Computed values

harmonic transition-state theory on RPBE//rev-vdW-DF2 gives the reaction Cu(hfac)(vtms)* → Cu(vtms)* + hfac* on Al/Cu-terminated η2-CuAl(001) (axes b < c < a) (hfac: hexafluoroacetylacetonate, vtms: vinyltrimethylsilane, SiC5H12) (remark: it probably has a faster way to split) a log10 of the forward rate constant in s⁻¹ (200 °C) of 12.2, a log10 of the forward rate constant in s⁻¹ (300 °C) of 12.2, a log10 of the forward rate constant in s⁻¹ (400 °C) of 12.3, a log10 of the backward rate constant in s⁻¹ (300 °C, per site at unit coverages) of 6.9 and a log10 of the reaction probability per collision from the gas (300 °C) of 0.0.
harmonic transition-state theory on rev-vdW-DF2 gives the reaction Ru(C6H6)(tmm)* → Ru(C6H6)* + tmm* on Ru(0001) precovered with 3.1 tmm per nm² (1.59 nm² cell, tmm: trimethylenemethane) (remark: this method missed its lab check on clean surfaces' barriers; only an estimate, as no saddle converged; may be too fast, as any rise to the separated fragments isn't counted) a log10 of the forward rate constant in s⁻¹ (200 °C) of -54.2, a log10 of the forward rate constant in s⁻¹ (300 °C) of -42.4, a log10 of the forward rate constant in s⁻¹ (400 °C) of -34.1 and a log10 of the reaction probability per collision from the gas (300 °C, if the layer doesn't block it) of -55.0.
harmonic transition-state theory on RPBE//rev-vdW-DF2 predicts that the splitting of N₂H₄* into 2 NH₂* on the molybdenum (321) facet bearing an acetylacetonate (acac) adlayer of 1.8 ligands per nm² (1.67 nm² cell, acac: acetylacetonate) (remark: the layer has a lower arrangement that the search missed) has a log10 of the forward rate constant in s⁻¹ (200 °C) of 12.6, a log10 of the forward rate constant in s⁻¹ (300 °C) of 12.8, a log10 of the forward rate constant in s⁻¹ (400 °C) of 12.9 and a log10 of the backward rate constant in s⁻¹ (300 °C, per site at unit coverages) of -17.9.
harmonic transition-state theory on r²SCAN+rVV10//rev-vdW-DF2 predicts that CH₃OH(ads) → CH₂OH(ads) + H(ads) on Ir(111) with 1.9 nm⁻² of preadsorbed hexafluoroacetylacetonate (1.61 nm² cell, hfac: hexafluoroacetylacetonate) (remark: the same calculation in rev-vdW-DF2 missed its lab check on clean surfaces' barriers) has a log10 of the forward rate constant in s⁻¹ (200 °C) of 3.2, a log10 of the forward rate constant in s⁻¹ (300 °C) of 4.8, a log10 of the forward rate constant in s⁻¹ (400 °C) of 5.9 and a log10 of the backward rate constant in s⁻¹ (300 °C, per site at unit coverages) of 5.2.